We ran r2SCAN meta-GGA on the (111) surface of Ba4Be4Ge19 (I-43m) (remark: may be polar) and found that its surface energy γ is 0.96 J/m^2.